* Ag8AlAs7Se16 (P-1), no spin: r2SCANh E_f -0.2 eV per atom
* Ce3Rh4Si4 (Immm): DFT-r2SCAN E_f -1.1 eV per atom
* Y2Ba2O5 (#55): DFT-r2SCAN elastic shear modulus 37 GPa, Young's modulus E 97 GPa
* InLi5Se4 (#59): r2SCAN+rVV10 ρ_calc 3.53 g/cm³, signed distance to the hull of all other phases (positive above) 31 meV/atom, cohesive energy E_c 3.39 eV per atom
* InMgPSe (#160): DFT-HSE06 theoretical energy gap 2.0 eV
* RhMn2Ti3(10-10) slab (#164): DFT-r2SCAN work function φ 3.8 eV
* Mo2TaTi2 (#166): DFT-r2SCAN (remark: the magnetic order is undecided) total magnetic moment per atom 0.1 μ_B/atom
* PdSiS3 (#12): DFT-HSE06 theoretical minimum direct energy gap 2.63 eV, bandgap calculated with spin–orbit coupling (SOC) 2.33 eV
* MnZn5 (P-62m): DFT-r2SCAN (remark: the magnetic order is undecided) max. atomic moment 3.86 μ_B, saturation magnetic polarisation J_s 0.52 T, abs((N_↑ − N_↓)/(N_↑ + N_↓)) at E_F 46 %, energy of the lowest non-ferromagnetic order relative to the ferromagnetic state 1 meV per magnetic atom
* CeCoAl (C2/m): DFT-r2SCAN elastic shear modulus 47 GPa, Young's modulus E 120 GPa
* Fe2Co2Al (I4/mmm): DFT-r2SCAN K_0 190 GPa
* Al6Sr2O11 (#58): DFT-r2SCAN total magnetic moment per atom 0.0 μ_B/atom
* VTiSr3O7 (#107): r2SCAN+U elastic shear modulus 86 GPa, Young's modulus E 216 GPa
* magnesium orthotellurate (#148): r2SCAN+rVV10 elastic shear modulus 78 GPa, Young's modulus E 198 GPa
* Cu2YP2(10-13) slab (#164): DFT-r2SCAN work function φ 4.8 eV
* Sc3CoGe2 (Pnma), (201) surface: DFT-r2SCAN work function φ 3.8 eV